Calculated properties

compound & space group & system & method & remark & result \\
\hline
Ti$_{3}$MoIr$_{2}$ & #164 & - & DFT-PBEsol & - & density of states within about 0.4 eV of the Fermi level 0.355 states/eV per atom \\
Ag2AsPO6 & C2/m & - & DFT-HSE06 & - & computed smallest direct gap 3.039 eV \\
CO$_{2}$-III & #64 & 4 GPa & DFT (LDA) & - & lowest optical phonon at the zone centre (negative if imaginary) 102.4 cm⁻¹ \\
VPt$_{5}$Ag$_{2}$ & #139 & - & PET-OMat-S (machine-learned potential) & without LO-TO splitting & highest zone-center phonon frequency 198 cm⁻¹ \\
HfNi$_{4}$Zn & #216 & - & DFT-PBEsol & - & formation energy -0.44 eV per atom \\
Nb$_{4}$Al$_{3}$ & #139 & - & DFT-PBEsol & - & volume 17.0 Å³ per atom \\
Hf$_{6}$VCrMn$_{8}$ & #139 & - & DFT-PBEsol & doubtful & transverse speed of sound in a polycrystal 2.405 km/s; elastic Debye temperature 331.5 K \\
SnZnSeTe & #186 & - & DFT-HSE06 & - & computed band gap 1.01 eV \\
Co$_{3}$PtCu$_{2}$ & #38 & - & MACE-MPA-0 (machine-learned potential) & without LO-TO splitting & highest zone-center phonon frequency 230 cm⁻¹ \\
AgCuSe6 & C2/m & +1% biaxial strain in the (100) plane & r2SCAN+rVV10 & - & lattice constant a 14.44 Å; lattice constant b 3.796 Å; lattice constant c 7.293 Å; density 5.429 g/cm³; mean distance to the nearest neighbour 2.384 Å; shortest distance from Ag to its first shell of neighbours 2.629 Å \\
C7H10N2O2 & P-1 & at 4 GPa & r2SCAN+D3(BJ) & - & longest distance from C to its first shell of neighbours 1.528 Å; change in volume -15.19 % \\
RbGaBiH & P3m1 & - & SG4 & - & lowest optical phonon at the zone centre (negative if imaginary) 67.70 cm⁻¹ \\